| Formula | Case | Theory | Remark | Ti 2p3/2 core-level binding energy (CLBE, from the surface's pre-adsorption vacuum level, aligned to one measured peak) [eV] |
|---|---|---|---|---|
| bare anatase-phase TiO₂ (101) substrate | surface Ti atom (bonded to 5 O, and to Cl of the adsorbate; 0.8 Å below the adsorbate-free surface's top heavy atom; one of 2 alike) beside intact adsorbed MoOCl4, at a coverage of 0.86/nm² | PBEsol ΔSCF on r²SCAN+rVV10 geometries | its lab check passed, but had no case like this; partly dissociated, with a bond stretched by over 18%; its calibration, in a metal, may not carry over; at best metastable, as a reacted form is lower; less sure for a transition metal in a compound | 462.85 |